Calculated properties

1. amorphous SiO2 with 4.1 OH/nm², band of the antisymmetric Si-Cl stretch of Cl bonded to Si (one mode per cell) at the reacting site after the step O-H* + Si(nPr)Cl3 → O-Si(nPr)Cl2* + HCl, 1.5 nm² cell: rev-vdW-DF2 (remark: not checked against measurements; one small patch, and a learned potential made the glass; the product may have lower forms) IIR per cell (E ⊥ surface) 51 km/mol
2. hafnium (P63/mmc), K on a lattice site: RPBE on r²SCAN geometries (remark: not checked against measurements) solution energy of K relative to bulk K 3.85 eV
3. ditantalum nitride (P-31m), Cl at an interstitial site, another low site, Cl next to 6 Ta and 1 N, host N displaced off the lattice sites, 2.06 Å from the nearest ideal Ta site: DFT-r2SCAN Bader charge on Cl -1.19 e, Bader atomic volume of chlorine 13.8 Å³
4. amorphous HfAl2O5, reaction Hf-O + H2 → Hf-H + H-O of one molecule with one Hf-O bond, at one 2.11 Å bond picked as typical, with the attacked Hf bonded to 8 O, and the leaving O to 2 Al and 1 Hf at angles of 106° and 113° to the bond, before the molecule comes: r²SCAN+rVV10 (remark: a learned potential made the glass) QTAIM charge of the attacked Hf center 2.68 e, Bader charge on the leaving O atom -1.54 e
5. hcp-Ru (21-31) twin boundary (solute: Cl), 1.07 solute atoms per nm²: DFT-r2SCAN (remark: this method missed its lab check) segregation energy at the most stable site, relative to the most stable site in bulk Ru (negative = bound) -2.43 eV
6. zircon-type ZrSiO4, vacancy–F complex (V_O–F_O), charge 0, spin 1/2, about Cs symmetry, nucleus: O with 1 Si at 1.63 Å and 2 Zr at 2.14 to 2.26 Å, 3.05 Å from the atom with the most spin, mean of 2 alike: r²SCAN on HSE06 geometries (remark: this charge is never the stable one) atomic spin population (Voronoi partitioning) 0.048 electrons
7. clean Cu2O(111), Si atom (in Cl4Si2; bonded to 2 Cl and Si, and to O of the surface; one of 2 alike) of reacted Si2Cl6 (split into Cl4Si2 (on Cu and O) and 2 × Cl (on Cu)), coverage 0.81 per nm²: r²SCAN ΔSCF on r²SCAN+rVV10 geometries (remark: its lab check passed, but had no case like this; another termination may be more stable; the surface is metastable, as it has a lower form; other products may be lower; less sure, as electrons probably drifted into a level that the hole pulls down) BE(Si 2p3/2) relative to E_vac of the surface prior to adsorption (single-line experimental calibration) 107.09 eV
8. amorphous In-Ga-Zn oxide (In:Ga:Zn = 5:1:6), In atom (neighbours O at 2.04, 2.09, 2.14, 2.16 and 2.29 Å; nearest metal In at 3.07 Å; 2.15 Å from the defect) at an O vacancy (charge +2; the missing O was bonded to 3 In; nearest metals In at 2.1 Å, In at 2.3 Å, In at 2.4 Å, In at 3.0 Å and In at 3.2 Å): DFT-r2SCAN (remark: not checked against measurements; a learned potential made the glass; without the cell's charged background, about 0.2 eV higher per unit of positive charge; with the core hole its sign may differ) initial-state In 1s core-level binding energy shift relative to the In average in the defect-free film 0.27 eV, initial-state In 1s core-level binding energy shift relative to the same atom in the defect-free structure 0.84 eV
9. Dy2O3 (Ia-3), Ga on Dy's site, on the 8a site with 6 O neighbours at a mean 2.28 Å, in the growth that favours it most, with chemical potentials relative to the elements of -3.89 eV for Ga and -7.83 eV for Dy: r²SCAN with HSE06 band edges (remark: the guest's 4f shell is frozen; not checked against measurements) formation energy E_f of the defect with charge +2 for a Fermi level at the top of the valence band 0.58 eV, formation energy E_f of the defect with charge 0 for a Fermi level at the top of the valence band 1.62 eV, E_form (EF at midgap) 1.62 eV
10. gaseous Al(SiH3), name: (silyl)aluminium: binary-encounter-Bethe (BEB) theory on Hartree-Fock orbitals with an ωB97M-V threshold (remark: this method missed its lab check) peak electron-impact TICS 9.29 Å²
11. amorphous In-Ga-Zn oxide (In:Ga:Zn = 4:1:1), O atom (bonded to 4 In; to 3 In without the defect; 3.81 Å from the defect) at an O vacancy (charge 0; the missing O was bonded to 4 In; nearest metals In at 2.0 Å, In at 2.1 Å, In at 2.5 Å, In at 2.7 Å and Ga at 3.4 Å): LAK on r²SCAN geometries (remark: such values missed their lab check; a learned potential made the glass) electric quadrupole coupling constant C_Q of the O-17 nucleus 2.88 MHz
12. HfO2 (Pca21), F on O's site next to Ti on Hf's site, charge -1, spin 1, on the O site with 3 Hf at a mean 2.10 Å, about C1 symmetry, nucleus: Hf with 7 O at 2.06 to 2.23 Å, 3.32 Å from the atom with the most spin: r²SCAN on HSE06 geometries (remark: hardly checked against measurements for such a metal; the electron may be partly the host's own; the isotropic part lacks core polarization) ¹⁷⁷Hf isotropic hyperfine parameter a_iso 2.42 MHz, ¹⁷⁷Hf anisotropic hyperfine parameter b (A∥ = a + 2b) -0.20 MHz
13. Mo-doped α-Ga2O3 (R-3c) with 3.12% of the Ga sites substituted (1.3×10²¹ cm⁻³), periodic array of neutral dopants, at the undoped r2SCAN lattice, no spin-orbit coupling: HSE06 on r²SCAN geometries (remark: not checked against measurements) conduction band velocity normalized to the undoped band's at the level one electron per dopant would reach (corrected for the dopant array's band folding) 0.98, fraction of spectral weight remaining in the unfolded conduction band at the one-electron-per-dopant filling level 97 %, site-projected CB weight on Mo (at the filling level for 1 electron/dopant) 0.9 %, host CB weight on the substitution site before doping (at EF for one electron per dopant) 1.6 %
14. diamond(100)-2×1 with two H per dimer (one per atom) and an adsorbed HCl coverage of 3.0 nm⁻², 1.01 nm² cell: r²SCAN+rVV10 (remark: a rebuilt layer, which a real surface needn't reach; from a provisional projection) mean ICOHP of the intact C–C back bonds before modification, for surface C bonded to 1 Cl of the added atoms -10.08 eV, final-state average ICOHP of the unbroken back bonds to C of surface C atoms having 1 added Cl neighbors -10.11 eV
15. Cl diffusion along the coincident-site Cu(111)/Al2O3(0001) heterointerface (Al-terminated α-Al2O3), matched at 13:4 surface cells, rotated by 13.9°, Al2O3 strained by -4.2% and -4.2%: DFT-PBEsol (remark: the same calculation in r2SCAN missed its lab check; an idealized interface; metastable, as the host can rebuild around the defect; the cell's two interfaces act on each other across the thin layer) E_segr vs the solute in its ground-state site in bulk Cu (<0 = bound) -1.87 eV
16. bixbyite indium oxide (Ia-3), Os atom occupying an In lattice site, on the In site with 6 O neighbours at a mean 2.18 Å, net spin 3 μB at charge +2 and 2 μB at charge +1: DFT-HSE06 (remark: such energies were too low in their lab check) Franck-Condon photoionization energy for electron release from charge +1 1.24 eV